wurtzite-type AlN with zinc substituted on 8.33% and silicon on 8.33% of the cation sites, (0001) film biaxially strained by -2%, one Al40Zn4Si4N48 SQS, P reversal in 48 f.u., lowest path found, path unconstrained | r²SCAN (remark: not checked against measurements) | polarization switching barrier 90.9 meV per formula unit
Sc-substituted polar orthorhombic ZrO2 with Sc on 6.25% of cation sites and 1.56% of the O sites vacant to compensate it, (001) layer under equibiaxial strain of +2%, one Zr30Sc2O63 special quasi-random cell, domain-wall-free polarization reversal through the tetragonal phase | HSE06 on r2SCAN+rVV10 geometries (remark: not checked against measurements; the tetragonal structure is no minimum here, so the path may pass by others) | polarization switching barrier 35.0 meV per formula unit
wurtzite-type GaN with zinc substituted on 16.7% and titanium on 16.7% of the cation sites, zero external stress, single Ga32Zn8Ti8N48 SQS cell, concerted ferroelectric switching via layered hexagonal geometry | LDA (remark: not checked against measurements) | polarization switching barrier 294.1 meV per formula unit | reaction energy of polarization switching, E_final − E_initial, without dopant rearrangement -0.7 meV per formula unit | switched charge density along c divided by two (Ps) 132.6 μC/cm2
Y-doped wurtzite AlN with Y on 16.7% of cation sites, (0001) film with εxx = εyy = -1% in the film plane, one Al40Y8N48 SQS supercell, all dipoles reversed together via the layered hexagonal structure | LDA (remark: not checked against measurements) | polarization switching barrier 434.9 meV per formula unit | reaction energy of polarization switching, E_final − E_initial, without dopant rearrangement 5.9 meV per formula unit